Relaxed structures from a DFT study of Al on Ge's site in free-standing monolayer GeS (puckered)

They can include metastable forms and reference structures, such as a clean host or a free molecule. Learned potentials proposed many of the starting structures, and made any amorphous part.

A slab (AlGe49S50, charge +2, net moment 1 μB), relaxed in r2SCAN+rVV10:
100
Lattice="17.6653 0 0 0 23.0312 0 0 0 19" pbc="T T F"
Ge 14.157 4.449 7.911
S 15.903 7.74 7.866
Ge 14.093 9.364 7.887
S 1.622 3.305 8.048
Ge 10.671 4.511 7.957
Ge 7.163 4.592 7.997
Ge 0.207 9.128 8.013
Ge 10.588 9.238 7.952
Ge 3.644 4.799 8.055
Ge 7.06 9.196 8.054
Ge 7.022 13.73 8.14
Ge 0.044 13.776 8.134
Ge 10.584 13.78 8.11
Ge 14.153 13.792 8.086
Ge 10.575 22.917 8.1
Ge 14.11 22.885 8.132
Ge 17.623 22.929 8.143
Ge 3.477 0.034 8.213
S 12.397 7.662 8.154
Ge 3.434 8.954 8.211
Ge 3.534 13.747 8.17
Ge 0.019 18.37 8.207
Ge 3.525 18.371 8.229
Ge 7.02 18.361 8.199
Ge 10.56 18.356 8.172
Ge 14.132 18.366 8.178
Ge 7.031 23.019 8.16
S 5.322 3.055 8.323
S 8.859 7.61 8.289
S 12.404 2.892 8.365
S 8.885 2.956 8.359
S 5.342 7.521 8.418
S 8.825 12.161 8.416
S 12.374 12.193 8.39
S 15.924 12.172 8.365
S 15.903 2.885 8.511
S 1.781 12.144 8.463
S 5.273 12.103 8.456
S 1.775 16.762 8.532
S 5.279 16.759 8.543
S 8.788 16.766 8.509
S 12.346 16.777 8.486
S 15.907 16.775 8.499
S 12.328 21.304 8.459
S 15.901 21.319 8.512
S 8.773 21.385 8.498
S 1.77 21.425 8.57
S 5.22 21.499 8.596
S 1.691 7.274 8.653
Ge 17.497 4.55 8.953
Ge 16.249 6.722 9.924
Al 1.61 2.357 10.141
S 14.281 5.414 10.119
S 10.743 5.34 10.219
S 14.176 9.797 10.249
S 7.217 5.281 10.316
S 10.632 9.842 10.291
S 17.641 9.78 10.318
S 14.064 0.54 10.43
S 10.588 0.661 10.389
S 7.049 0.783 10.423
S 17.662 0.767 10.445
S 3.739 5.196 10.435
S 7.09 9.82 10.376
S 10.592 14.43 10.429
S 14.133 14.436 10.41
S 3.431 1.068 10.5
Ge 12.473 7.009 10.461
S 3.514 9.749 10.468
S 3.531 14.41 10.49
S 7.054 14.401 10.457
S 17.66 14.425 10.456
S 0.003 19.058 10.525
S 3.52 19.08 10.543
S 7.023 19.108 10.502
S 10.554 19.065 10.474
S 14.114 19.056 10.492
Ge 8.969 6.903 10.595
Ge 15.915 11.416 10.648
Ge 12.368 2.222 10.694
Ge 8.872 2.314 10.689
Ge 5.365 2.517 10.669
Ge 5.472 6.865 10.726
Ge 1.739 11.37 10.747
Ge 5.288 11.381 10.75
Ge 8.86 11.423 10.705
Ge 12.414 11.404 10.67
Ge 15.758 2.18 10.839
Ge 1.763 16.014 10.827
Ge 5.292 16.002 10.835
Ge 8.811 16.003 10.798
Ge 12.366 16.023 10.776
Ge 15.899 16.029 10.792
Ge 15.888 20.643 10.832
Ge 8.805 20.683 10.808
Ge 12.335 20.652 10.787
Ge 1.749 20.672 10.875
Ge 5.261 20.689 10.887
Ge 1.839 6.495 10.985
S 0.634 4.181 11.134

A slab (AlGe49S50, charge +1), relaxed in r2SCAN+rVV10:
100
Lattice="17.6653 0 0 0 23.0312 0 0 0 19" pbc="T T F"
Ge 14.144 4.475 7.915
S 15.901 7.741 7.878
Ge 14.083 9.366 7.913
S 1.621 3.317 8.029
Ge 10.663 4.539 7.969
Ge 7.166 4.611 8.007
Ge 0.204 9.131 8.038
Ge 10.587 9.251 7.98
Ge 3.655 4.807 8.06
Ge 7.066 9.21 8.086
Ge 10.584 13.787 8.135
Ge 14.15 13.79 8.108
Ge 10.575 22.929 8.067
Ge 14.106 22.891 8.097
Ge 17.621 22.932 8.11
Ge 7.037 23.028 8.13
Ge 3.479 0.038 8.186
S 12.394 7.654 8.165
Ge 3.435 8.964 8.238
Ge 3.536 13.739 8.193
Ge 7.021 13.731 8.163
Ge 0.043 13.767 8.156
Ge 0.018 18.358 8.193
Ge 3.527 18.361 8.216
Ge 7.021 18.357 8.184
Ge 10.559 18.351 8.152
Ge 14.129 18.357 8.161
S 12.401 2.904 8.333
S 8.882 2.961 8.331
S 5.322 3.056 8.299
S 8.858 7.608 8.298
S 5.339 7.526 8.425
S 8.824 12.155 8.421
S 12.374 12.185 8.398
S 15.925 12.16 8.378
S 12.331 21.3 8.398
S 8.776 21.378 8.437
S 15.899 2.901 8.478
S 1.78 12.132 8.481
S 5.269 12.089 8.468
S 1.775 16.75 8.516
S 5.276 16.747 8.525
S 8.785 16.749 8.485
S 12.349 16.759 8.462
S 15.91 16.762 8.481
S 15.903 21.319 8.459
S 1.768 21.427 8.525
S 5.217 21.497 8.546
S 1.689 7.271 8.657
Ge 17.494 4.554 8.944
Ge 16.242 6.714 9.93
Al 1.609 2.352 10.112
S 14.28 5.405 10.133
S 10.736 5.326 10.238
S 7.211 5.272 10.33
S 10.633 9.835 10.321
S 14.175 9.788 10.272
S 17.639 9.769 10.341
S 14.063 0.537 10.396
S 10.591 0.652 10.362
S 7.051 0.764 10.398
S 17.658 0.766 10.412
S 3.739 5.188 10.437
S 7.091 9.816 10.408
S 10.591 14.433 10.449
S 14.136 14.435 10.425
S 10.555 19.065 10.449
S 3.427 1.061 10.475
Ge 12.461 7.006 10.466
S 3.51 9.741 10.496
S 3.529 14.41 10.505
S 7.05 14.399 10.475
S 17.66 14.425 10.469
S 0.003 19.065 10.502
S 3.518 19.087 10.521
S 7.022 19.113 10.481
S 14.116 19.061 10.468
Ge 5.375 2.504 10.64
Ge 8.964 6.906 10.6
Ge 12.362 2.224 10.656
Ge 8.874 2.313 10.657
Ge 5.472 6.863 10.726
Ge 8.864 11.435 10.711
Ge 12.411 11.413 10.677
Ge 15.91 11.411 10.657
Ge 12.33 20.666 10.73
Ge 15.749 2.179 10.798
Ge 1.738 11.364 10.759
Ge 5.29 11.383 10.76
Ge 1.763 16.021 10.814
Ge 5.294 16.014 10.822
Ge 8.809 16.024 10.782
Ge 12.365 16.04 10.758
Ge 15.897 16.038 10.778
Ge 1.75 20.68 10.83
Ge 5.265 20.704 10.838
Ge 8.808 20.703 10.752
Ge 15.885 20.654 10.781
Ge 1.838 6.487 10.973
S 0.636 4.17 11.122

A slab (AlGe49S50, charge +1), relaxed in r2SCAN+rVV10:
100
Lattice="17.6653 0 0 0 23.0312 0 0 0 19" pbc="T T F"
S 1.767 3.121 7.973
Ge 3.666 4.714 8.031
Ge 17.534 4.713 8.031
Ge 7.148 4.617 8.101
Ge 10.601 4.598 8.143
Ge 14.051 4.616 8.102
Ge 17.627 22.903 8.149
Ge 3.571 22.908 8.154
Ge 10.6 22.942 8.186
Ge 7.077 22.963 8.189
Ge 14.123 22.959 8.19
S 5.346 3.013 8.319
S 15.853 3.013 8.323
Ge 3.536 9.18 8.314
Ge 7.055 9.198 8.328
Ge 10.599 9.232 8.314
Ge 14.145 9.2 8.33
Ge 17.663 9.18 8.314
S 8.857 2.969 8.423
S 12.343 2.967 8.425
Ge 0.001 13.754 8.413
Ge 3.533 13.753 8.41
Ge 7.064 13.755 8.41
Ge 10.6 13.752 8.413
Ge 14.135 13.756 8.414
Ge 0.005 18.327 8.368
Ge 3.529 18.327 8.365
Ge 7.059 18.341 8.363
Ge 14.14 18.341 8.367
Ge 10.599 18.353 8.361
S 1.767 7.545 8.541
S 5.291 7.553 8.581
S 8.836 7.602 8.553
S 12.362 7.604 8.554
S 15.907 7.553 8.582
S 1.768 21.386 8.578
S 5.292 21.365 8.591
S 8.82 21.355 8.559
S 12.378 21.353 8.559
S 15.908 21.36 8.593
S 1.767 12.144 8.704
S 5.299 12.145 8.707
S 8.828 12.145 8.71
S 12.37 12.145 8.712
S 15.9 12.146 8.711
S 1.768 16.734 8.711
S 5.295 16.742 8.711
S 15.904 16.742 8.716
S 8.83 16.758 8.713
S 12.368 16.758 8.716
Al 1.768 2.039 9.874
S 0.035 5.093 10.386
S 3.498 5.092 10.385
S 7.085 5.22 10.44
S 14.114 5.221 10.44
S 7.055 0.738 10.45
S 10.601 0.674 10.465
S 14.146 0.734 10.451
S 3.538 0.884 10.475
S 17.662 0.884 10.47
S 10.6 5.249 10.468
S 0.007 9.787 10.637
S 3.527 9.787 10.636
S 10.599 9.812 10.65
S 10.6 19.133 10.645
Ge 8.86 2.306 10.744
Ge 12.344 2.303 10.746
Ge 5.394 2.467 10.654
Ge 15.807 2.463 10.657
S 7.058 9.794 10.654
S 14.142 9.795 10.657
S 0.001 14.439 10.723
S 3.533 14.438 10.72
S 7.066 14.447 10.718
S 10.599 14.449 10.718
S 14.133 14.447 10.721
S 0.011 19.101 10.661
S 3.523 19.101 10.658
S 7.055 19.118 10.652
S 14.144 19.118 10.655
Ge 1.766 6.734 10.785
Ge 5.277 6.739 10.837
Ge 15.921 6.74 10.838
Ge 8.838 6.844 10.83
Ge 12.362 6.845 10.83
Ge 1.767 20.707 10.919
Ge 5.29 20.707 10.928
Ge 8.827 20.742 10.895
Ge 12.372 20.742 10.896
Ge 15.91 20.707 10.931
Ge 1.767 11.396 10.989
Ge 5.288 11.398 10.994
Ge 8.825 11.409 11.001
Ge 12.374 11.408 11.003
Ge 15.911 11.398 10.997
Ge 1.767 16.043 11.025
Ge 5.297 16.049 11.023
Ge 15.902 16.049 11.027
Ge 8.832 16.058 11.022
Ge 12.367 16.058 11.024

A slab (AlGe49S50, net moment 1 μB), relaxed in r2SCAN+rVV10:
100
Lattice="17.6653 0 0 0 23.0312 0 0 0 19" pbc="T T F"
S 1.851 2.994 7.959
Ge 3.669 4.536 8.008
Ge 7.184 4.53 8.119
Ge 10.651 4.516 8.134
Ge 14.102 4.509 8.117
S 15.827 7.717 8.221
Ge 10.579 9.266 8.199
Ge 14.071 9.358 8.162
Ge 10.596 22.895 8.236
Ge 14.119 22.906 8.235
Ge 17.624 22.967 8.196
Ge 3.547 0.059 8.306
Ge 0.124 9.089 8.265
Ge 7.046 9.219 8.254
Ge 14.151 13.799 8.337
Ge 0.021 18.372 8.35
Ge 14.141 18.364 8.349
Ge 7.083 22.96 8.281
S 5.433 2.914 8.39
S 12.36 7.672 8.409
Ge 3.413 8.969 8.374
Ge 0.026 13.763 8.357
Ge 3.515 13.751 8.38
Ge 7.014 13.767 8.365
Ge 10.575 13.823 8.357
Ge 3.528 18.38 8.371
Ge 7.035 18.378 8.38
Ge 10.583 18.359 8.357
S 8.91 2.908 8.474
S 12.378 2.884 8.467
S 5.329 7.54 8.529
S 8.842 7.628 8.467
S 15.884 2.976 8.562
S 8.812 12.196 8.63
S 12.356 12.224 8.622
S 15.913 12.165 8.609
S 8.822 21.313 8.604
S 12.362 21.289 8.566
S 15.91 21.33 8.583
S 1.787 21.463 8.6
S 1.766 12.139 8.668
S 5.264 12.127 8.653
S 1.776 16.768 8.684
S 5.278 16.77 8.699
S 8.798 16.767 8.681
S 12.367 16.761 8.664
S 15.919 16.772 8.667
S 5.263 21.441 8.682
Ge 17.506 4.74 8.832
S 1.695 7.285 8.768
Al 1.684 2.337 10.081
Ge 16.124 6.624 10.297
S 3.764 5.069 10.402
S 7.197 5.23 10.429
S 10.68 5.297 10.407
S 14.147 5.336 10.367
S 10.618 0.617 10.52
S 14.109 0.581 10.515
S 7.097 0.686 10.546
S 0.02 0.797 10.468
S 14.131 9.83 10.517
S 10.599 9.865 10.537
S 3.468 1.002 10.598
S 3.507 9.741 10.643
S 7.065 9.821 10.581
S 17.636 9.76 10.57
S 14.144 14.46 10.65
S 0.024 19.118 10.638
S 14.147 19.084 10.645
Ge 5.411 2.436 10.744
Ge 8.913 6.871 10.749
Ge 12.407 6.953 10.701
S 0.001 14.449 10.665
S 3.522 14.441 10.686
S 7.04 14.444 10.674
S 10.586 14.47 10.67
S 3.514 19.129 10.66
S 7.04 19.106 10.675
S 10.593 19.064 10.65
Ge 12.379 2.221 10.783
Ge 8.89 2.261 10.799
Ge 15.814 2.267 10.846
Ge 5.41 6.763 10.791
Ge 1.736 11.349 10.944
Ge 5.266 11.377 10.935
Ge 8.824 11.444 10.912
Ge 12.377 11.444 10.901
Ge 15.908 11.402 10.889
Ge 8.834 20.696 10.924
Ge 12.363 20.686 10.897
Ge 15.906 20.708 10.903
Ge 1.763 20.758 10.91
S 0.681 4.168 11.023
Ge 1.898 6.355 11.041
Ge 1.762 16.053 10.983
Ge 5.279 16.052 10.995
Ge 8.803 16.062 10.979
Ge 12.372 16.067 10.964
Ge 15.91 16.064 10.967
Ge 5.285 20.725 10.972

A slab (AlGe49S50, net moment 1 μB), relaxed in r2SCAN+rVV10:
100
Lattice="17.6653 0 0 0 23.0312 0 0 0 19" pbc="T T F"
Ge 3.616 22.733 7.724
Ge 0.211 22.793 7.811
Ge 3.573 18.274 8.029
Ge 7.102 22.933 7.951
S 1.675 3.122 8.102
Ge 10.609 4.545 8.13
Ge 7.066 4.576 8.059
Ge 3.529 4.68 8.055
Ge 17.501 4.668 8.112
Ge 7.112 18.31 8.069
Ge 17.653 18.307 8.066
Ge 10.641 18.376 8.122
Ge 14.175 18.382 8.134
S 1.83 21.105 8.051
Ge 10.645 23.001 8.068
Ge 14.215 0.101 8.208
S 5.244 2.988 8.219
Ge 14.124 4.517 8.167
Ge 3.516 9.172 8.187
Ge 7.047 9.163 8.193
Ge 10.563 9.178 8.194
Ge 14.102 9.203 8.214
Ge 17.641 9.195 8.204
Ge 17.657 13.748 8.189
Ge 3.538 13.751 8.173
Ge 7.081 13.762 8.191
Ge 10.611 13.76 8.206
Ge 14.125 13.751 8.211
S 5.388 21.235 8.209
S 8.815 2.944 8.349
S 8.881 21.365 8.324
S 1.771 16.716 8.386
S 5.346 16.697 8.408
S 8.89 16.742 8.444
S 15.889 16.722 8.449
S 12.456 21.444 8.389
S 12.357 2.925 8.474
S 8.806 7.55 8.474
S 1.74 7.571 8.471
S 5.275 7.556 8.477
S 12.334 7.582 8.465
S 15.868 7.602 8.499
S 12.36 12.145 8.53
S 15.89 12.146 8.522
S 1.764 12.152 8.502
S 5.309 12.157 8.498
S 8.842 12.159 8.516
S 12.41 16.791 8.479
S 16.033 21.521 8.454
S 15.907 2.94 8.562
Al 1.335 1.43 9.558
S 3.398 0.53 9.977
S 6.962 0.63 10.235
S 3.564 19.047 10.308
S 0.045 19.059 10.345
S 7.094 19.073 10.349
S 10.546 0.618 10.378
S 3.488 5.177 10.393
S 7.019 5.169 10.388
S 10.564 5.219 10.434
S 17.638 5.249 10.441
S 14.085 5.289 10.448
S 10.64 19.136 10.396
S 14.211 19.174 10.41
S 14.141 0.654 10.522
Ge 5.118 2.198 10.465
S 7.053 9.844 10.499
S 10.576 9.839 10.508
S 3.527 9.851 10.493
S 14.112 9.851 10.529
S 17.661 9.855 10.515
S 0.011 14.475 10.48
S 3.544 14.479 10.461
S 7.089 14.48 10.485
S 10.622 14.491 10.499
S 14.138 14.471 10.507
Ge 1.81 20.677 10.45
Ge 8.748 2.214 10.636
Ge 5.32 20.674 10.557
Ge 8.845 20.715 10.641
Ge 1.781 16.095 10.718
Ge 5.318 16.089 10.732
Ge 16.024 20.734 10.74
Ge 12.415 20.768 10.685
Ge 12.327 2.205 10.778
Ge 1.755 6.823 10.756
Ge 5.26 6.771 10.754
Ge 8.776 6.79 10.754
Ge 12.31 6.863 10.755
Ge 15.874 6.862 10.791
Ge 1.768 11.463 10.807
Ge 5.293 11.457 10.799
Ge 8.819 11.45 10.815
Ge 12.34 11.451 10.831
Ge 15.889 11.457 10.826
Ge 8.854 16.101 10.76
Ge 12.389 16.101 10.787
Ge 15.909 16.084 10.764
Ge 15.795 2.479 10.96
S 0.037 1.193 11.276

A slab (AlGe49S50, net moment 1 μB), relaxed in r2SCAN+rVV10:
100
Lattice="17.6653 0 0 0 23.0312 0 0 0 19" pbc="T T F"
Ge 3.57 4.594 8.122
Ge 7.084 4.561 8.145
Ge 17.629 4.595 8.126
Ge 10.602 4.56 8.158
Ge 14.118 4.562 8.15
Ge 0.005 9.167 8.225
Ge 3.528 9.167 8.223
Ge 7.061 9.181 8.221
Ge 10.6 9.189 8.218
Ge 14.139 9.182 8.225
Ge 3.55 22.965 8.198
Ge 7.07 22.955 8.182
Ge 10.602 22.953 8.184
Ge 14.131 22.955 8.188
Ge 17.648 22.963 8.2
S 1.766 2.994 8.303
Ge 0.001 13.775 8.272
Ge 3.532 13.774 8.268
Ge 7.063 13.774 8.266
Ge 10.6 13.774 8.269
Ge 14.136 13.775 8.271
Ge 0.003 18.369 8.262
Ge 3.531 18.368 8.258
Ge 7.067 18.364 8.255
Ge 10.601 18.361 8.255
Ge 14.134 18.366 8.261
S 5.312 2.958 8.43
S 15.887 2.958 8.44
S 8.841 2.948 8.453
S 12.361 2.948 8.456
S 1.766 7.548 8.507
S 5.298 7.564 8.502
S 8.833 7.576 8.492
S 12.366 7.577 8.495
S 15.901 7.564 8.506
S 12.368 21.35 8.515
S 15.896 21.348 8.522
S 1.766 21.382 8.535
S 5.304 21.35 8.516
S 8.834 21.351 8.511
S 1.767 12.166 8.563
S 5.298 12.164 8.56
S 8.832 12.167 8.56
S 12.369 12.166 8.563
S 15.902 12.165 8.565
S 1.767 16.762 8.575
S 5.297 16.763 8.57
S 8.833 16.758 8.571
S 12.368 16.758 8.575
S 15.902 16.764 8.577
S 10.6 0.65 10.472
S 3.544 0.714 10.489
S 7.069 0.666 10.465
S 14.131 0.664 10.472
S 17.658 0.714 10.491
Al 1.768 2.186 10.46
S 0.006 5.193 10.455
S 3.529 5.192 10.45
S 7.072 5.241 10.453
S 14.126 5.243 10.459
S 10.599 5.25 10.462
S 0.003 9.837 10.535
S 3.532 9.837 10.533
S 7.064 9.84 10.533
S 10.599 9.845 10.532
S 14.135 9.841 10.538
S 7.067 19.081 10.55
S 10.599 19.081 10.549
S 0.002 14.46 10.577
S 3.534 14.461 10.573
S 7.064 14.46 10.571
S 10.599 14.458 10.574
S 14.135 14.46 10.576
S 0.004 19.085 10.557
S 3.532 19.086 10.553
S 14.133 19.08 10.557
Ge 5.322 2.309 10.749
Ge 8.839 2.264 10.76
Ge 12.362 2.262 10.763
Ge 15.879 2.306 10.757
Ge 1.768 6.798 10.793
Ge 5.287 6.817 10.788
Ge 15.912 6.818 10.793
Ge 8.831 6.851 10.783
Ge 12.366 6.853 10.786
Ge 1.769 20.699 10.842
Ge 5.303 20.695 10.828
Ge 8.833 20.695 10.825
Ge 12.365 20.693 10.829
Ge 15.898 20.693 10.834
Ge 1.768 11.442 10.856
Ge 5.296 11.443 10.853
Ge 8.83 11.447 10.854
Ge 12.368 11.447 10.857
Ge 15.904 11.442 10.857
Ge 1.768 16.069 10.877
Ge 5.299 16.07 10.873
Ge 8.832 16.067 10.873
Ge 12.366 16.066 10.877
Ge 15.901 16.068 10.878

A slab (AlGe49S50, charge +1), relaxed in HSE06:
100
Lattice="17.7165 0 0 0 23.2662 0 0 0 19" pbc="T T F"
S 1.772 3.196 8.008
Ge 7.169 4.681 8.112
Ge 10.631 4.656 8.145
Ge 14.092 4.682 8.111
Ge 3.678 4.791 8.057
Ge 17.583 4.791 8.057
Ge 3.585 23.117 8.124
Ge 17.675 23.115 8.122
Ge 7.095 23.209 8.184
Ge 10.63 23.196 8.186
Ge 14.167 23.206 8.182
S 5.357 3.083 8.329
S 15.903 3.084 8.328
Ge 3.548 9.275 8.301
Ge 7.078 9.292 8.315
Ge 10.629 9.321 8.304
Ge 14.182 9.294 8.314
Ge 17.713 9.276 8.301
Ge 0.003 18.5 8.334
Ge 3.541 18.5 8.334
Ge 7.082 18.523 8.339
Ge 10.63 18.541 8.338
Ge 14.178 18.523 8.338
S 8.881 3.03 8.426
S 12.38 3.03 8.426
Ge 0 13.887 8.38
Ge 3.544 13.887 8.381
Ge 7.086 13.889 8.382
Ge 10.63 13.886 8.384
Ge 14.174 13.889 8.382
S 1.772 7.644 8.537
S 5.309 7.648 8.573
S 15.951 7.65 8.571
S 8.861 7.692 8.551
S 12.399 7.693 8.55
S 1.772 21.604 8.558
S 5.315 21.592 8.577
S 8.847 21.609 8.553
S 12.413 21.608 8.553
S 15.945 21.59 8.576
S 1.772 12.279 8.678
S 5.315 12.28 8.684
S 8.855 12.279 8.688
S 12.404 12.279 8.687
S 15.945 12.28 8.683
S 1.772 16.91 8.681
S 5.314 16.922 8.685
S 8.858 16.944 8.691
S 12.401 16.944 8.691
S 15.946 16.921 8.684
Al 1.772 1.991 9.827
S 7.071 0.778 10.437
S 14.191 0.777 10.435
S 3.557 0.879 10.443
S 17.703 0.878 10.44
S 0.023 5.203 10.4
S 3.52 5.203 10.4
S 7.103 5.296 10.444
S 14.157 5.298 10.443
S 10.631 0.713 10.458
S 10.631 5.323 10.464
Ge 5.395 2.5 10.649
Ge 15.868 2.498 10.648
S 0.005 9.911 10.615
S 3.539 9.91 10.616
S 7.08 9.917 10.633
S 10.63 9.931 10.631
S 14.18 9.918 10.633
S 0.009 19.296 10.62
S 3.535 19.296 10.62
S 7.079 19.324 10.621
S 10.63 19.347 10.613
S 14.181 19.323 10.62
Ge 8.882 2.343 10.738
Ge 12.382 2.342 10.738
S 0 14.596 10.683
S 3.544 14.596 10.684
S 7.088 14.606 10.683
S 10.63 14.608 10.682
S 14.172 14.606 10.682
Ge 1.771 6.836 10.785
Ge 5.303 6.839 10.83
Ge 15.957 6.84 10.829
Ge 8.865 6.921 10.823
Ge 12.395 6.923 10.822
Ge 1.772 20.893 10.894
Ge 5.305 20.902 10.907
Ge 15.955 20.901 10.906
Ge 8.852 20.952 10.877
Ge 12.409 20.951 10.876
Ge 1.772 11.518 10.96
Ge 5.306 11.52 10.966
Ge 8.852 11.529 10.974
Ge 12.408 11.529 10.974
Ge 15.954 11.521 10.966
Ge 1.772 16.197 10.989
Ge 5.313 16.203 10.99
Ge 8.858 16.214 10.992
Ge 12.402 16.214 10.991
Ge 15.947 16.203 10.989

A slab (AlGe49S50, charge -1), relaxed in r2SCAN+rVV10:
100
Lattice="17.6653 0 0 0 23.0312 0 0 0 19" pbc="T T F"
S 1.998 2.567 7.916
Ge 3.607 4.306 7.941
Ge 7.183 4.491 8.142
Ge 10.635 4.477 8.17
Ge 14.064 4.491 8.198
Ge 10.594 9.264 8.244
Ge 14.08 9.357 8.219
S 15.806 7.721 8.319
Ge 0.078 9.099 8.334
Ge 7.027 9.217 8.273
Ge 14.104 22.92 8.332
Ge 17.599 23.024 8.273
Ge 3.58 0.166 8.393
S 5.481 2.848 8.428
Ge 3.379 8.991 8.399
Ge 0.02 13.786 8.432
Ge 7.013 13.806 8.446
Ge 14.159 13.823 8.42
Ge 10.575 13.858 8.443
Ge 0.026 18.409 8.441
Ge 7.074 22.857 8.39
Ge 10.577 22.856 8.353
S 12.33 2.833 8.502
S 8.9 2.875 8.523
S 5.301 7.544 8.505
S 8.834 7.638 8.482
S 12.36 7.678 8.476
Ge 3.51 13.785 8.453
Ge 3.531 18.428 8.479
Ge 7.05 18.417 8.53
Ge 10.598 18.371 8.488
Ge 14.145 18.388 8.467
S 15.854 3.008 8.607
S 1.795 21.55 8.638
S 1.764 12.17 8.724
S 5.263 12.167 8.712
S 8.806 12.229 8.69
S 15.914 12.188 8.68
S 12.354 12.26 8.682
S 12.363 21.282 8.686
S 15.893 21.344 8.666
Ge 17.402 4.906 8.835
S 1.683 7.325 8.792
S 1.776 16.803 8.774
S 5.278 16.81 8.799
S 8.813 16.782 8.79
S 12.381 16.769 8.773
S 15.93 16.804 8.766
S 8.839 21.248 8.753
S 5.298 21.35 8.819
Al 1.684 2.315 10.09
S 3.747 5.005 10.319
S 7.184 5.23 10.432
S 10.65 5.293 10.432
S 14.094 5.286 10.431
Ge 16.094 6.557 10.412
S 17.659 0.819 10.54
S 10.601 0.605 10.618
S 14.102 0.617 10.596
S 7.096 0.662 10.634
S 7.049 9.812 10.602
S 17.634 9.78 10.645
S 10.59 9.877 10.579
S 14.118 9.86 10.574
S 3.483 1.001 10.698
Ge 5.351 6.711 10.742
S 3.507 9.759 10.675
S 0.005 14.462 10.743
S 14.158 14.468 10.738
S 0.042 19.183 10.712
Ge 12.355 2.237 10.823
Ge 5.421 2.43 10.798
Ge 8.897 6.869 10.756
Ge 12.411 6.913 10.767
S 3.517 14.462 10.761
S 7.036 14.468 10.758
S 10.592 14.471 10.76
S 7.069 19.047 10.842
S 10.625 19.044 10.789
S 14.164 19.095 10.76
S 3.498 19.159 10.762
Ge 8.872 2.249 10.855
Ge 15.808 2.348 10.878
Ge 1.78 20.842 10.946
S 0.699 4.166 10.976
Ge 1.917 6.296 11.039
Ge 1.733 11.357 10.996
Ge 5.262 11.375 10.98
Ge 8.805 11.433 10.955
Ge 15.903 11.409 10.963
Ge 12.37 11.456 10.953
Ge 12.378 20.69 11.012
Ge 15.91 20.753 10.977
Ge 1.76 16.074 11.061
Ge 5.273 16.074 11.082
Ge 8.812 16.071 11.076
Ge 12.38 16.064 11.062
Ge 15.921 16.075 11.055
Ge 5.317 20.712 11.084
Ge 8.849 20.657 11.069

A slab (AlGe49S50, charge -1), relaxed in r2SCAN+rVV10:
100
Lattice="17.6653 0 0 0 23.0312 0 0 0 19" pbc="T T F"
Ge 0.178 22.885 7.537
Ge 3.596 22.784 7.639
S 1.84 21.118 7.747
Ge 3.575 18.332 7.827
Ge 17.639 18.334 7.796
Ge 3.541 13.762 7.946
Ge 7.11 18.331 7.884
Ge 10.63 18.391 7.946
Ge 7.1 22.946 7.864
Ge 7.041 4.538 8.022
Ge 3.474 4.598 8.017
Ge 3.52 9.149 8.035
Ge 7.05 9.135 8.047
Ge 10.568 9.146 8.046
Ge 17.652 9.172 8.043
Ge 7.079 13.772 7.983
Ge 10.609 13.768 7.997
Ge 14.122 13.764 7.992
Ge 17.66 13.761 7.954
Ge 14.163 18.423 7.955
Ge 10.65 22.995 7.986
Ge 14.234 0.075 8.115
Ge 10.631 4.512 8.09
Ge 14.178 4.454 8.129
Ge 17.562 4.561 8.076
Ge 14.112 9.177 8.054
S 1.776 16.747 8.128
S 5.393 21.256 8.059
S 1.688 3.033 8.218
S 5.232 2.953 8.202
S 5.343 16.718 8.188
S 8.883 16.742 8.227
S 15.872 16.736 8.201
S 8.879 21.364 8.201
S 8.819 2.932 8.313
S 12.343 7.562 8.347
S 1.767 12.163 8.28
S 5.31 12.164 8.287
S 8.842 12.166 8.309
S 12.36 12.152 8.319
S 15.89 12.16 8.3
S 12.402 16.802 8.264
S 12.439 21.425 8.265
S 16.011 21.506 8.297
S 5.28 7.543 8.364
S 8.811 7.528 8.366
S 1.748 7.565 8.357
S 15.878 7.591 8.369
S 12.377 2.903 8.456
S 15.938 2.889 8.6
Al 1.159 1.165 9.543
S 3.374 0.439 9.93
S 0.037 19.055 10.058
S 3.532 19.074 10.103
Ge 1.747 20.753 10.089
S 6.964 0.584 10.163
S 0.013 14.507 10.229
S 3.535 14.507 10.221
S 7.084 19.043 10.167
S 10.627 19.088 10.229
S 14.203 19.138 10.245
S 10.546 0.572 10.305
S 3.499 5.214 10.346
S 7.021 5.185 10.336
S -0.001 9.901 10.335
S 3.528 9.895 10.322
S 7.056 9.882 10.331
S 10.582 9.871 10.339
S 14.12 9.892 10.349
S 7.081 14.493 10.269
S 10.621 14.5 10.282
S 14.141 14.492 10.277
S 14.155 0.569 10.449
Ge 5.061 2.1 10.428
S 10.577 5.233 10.378
S 14.105 5.312 10.383
S 17.642 5.296 10.391
Ge 5.303 20.662 10.387
Ge 1.774 16.142 10.453
Ge 5.308 16.115 10.5
Ge 8.85 16.112 10.537
Ge 15.912 16.121 10.508
Ge 8.837 20.667 10.498
Ge 12.414 20.722 10.544
Ge 16.031 20.735 10.535
Ge 8.746 2.161 10.583
Ge 1.769 11.513 10.592
Ge 5.295 11.501 10.594
Ge 8.824 11.488 10.613
Ge 12.346 11.489 10.624
Ge 15.893 11.505 10.61
Ge 12.388 16.117 10.562
Ge 12.365 2.117 10.742
Ge 5.263 6.801 10.659
Ge 8.783 6.802 10.658
Ge 1.761 6.856 10.666
Ge 12.33 6.879 10.651
Ge 15.888 6.902 10.68
Ge 15.796 2.461 11.015
S 0.118 1.455 11.463
